With r2SCAN, we obtain for tetragonal YNi9Zn2 (P4/mbm, no. 127) a theoretical VBM–CBM gap of 0.00 eV.
Calculations on cubic Mg(NO3)2 (Pa-3, no. 205) with HSE06 yield a theoretical VBM–CBM gap of 6.02 eV.
With HSE06, we obtain for monoclinic Y3Cu4InW8O32 (C2, no. 5) (without spin polarization) a theoretical VBM–CBM gap of 2.34 eV.
Calculations on monoclinic Mn8Ni9Al18Bi (C2/m, no. 12) with r2SCAN yield a theoretical VBM–CBM gap of 0.00 eV.
With HSE06, we obtain for monoclinic CuAlP2S6 (P21/c, no. 14) a theoretical VBM–CBM gap of 3.30 eV.
Calculations on Al2S3 (Cc) with DD-r2SCANH yield a theoretical VBM–CBM gap of 4.83 eV. In the lab, Al2S3 (P61) shows a band gap of 4.1 eV.
Calculations on MoZn7Ge8As12P4 (P1) with HSE06 yield a theoretical VBM–CBM gap of 0.72 eV.
With DD-RSH-CAM with spin-orbit coupling, we obtain for delafossite AgInO2 (R-3m, no. 166) a theoretical VBM–CBM gap of 2.35 eV. In the lab, it shows a band gap of 1.92 eV (α, delafossite).
With HSE06, we obtain for orthorhombic ZnSnN2 (Pna21, no. 33) a theoretical VBM–CBM gap of 1.33 eV.
With HSE06, we obtain for orthorhombic UTiNb2O10 (Fddd, no. 70) a theoretical VBM–CBM gap of 3.99 eV.
Calculations on TaNbO4 (I41/a) with r2SCAN yield a theoretical VBM–CBM gap of 0.59 eV.
Calculations on monoclinic Y5Ir2O12 (C2/m, no. 12) with r2SCAN yield a theoretical VBM–CBM gap of 0.25 eV.
With r2SCAN, we obtain for orthorhombic YSeF (Cmcm, no. 63) a theoretical VBM–CBM gap of 2.84 eV.
Calculations on rhombohedral Ra3In4O9 (R-3m, no. 166) with HSE06 yield a theoretical VBM–CBM gap of 2.77 eV.
Calculations on ZrMo2O8 (C2/c) with G0W0 with spin-orbit coupling yield a theoretical VBM–CBM gap of 4.79 eV.
Calculations on orthorhombic Ca2BiO2(AsO4) (Cmc21, no. 36) with HSE06 yield a theoretical VBM–CBM gap of 4.53 eV.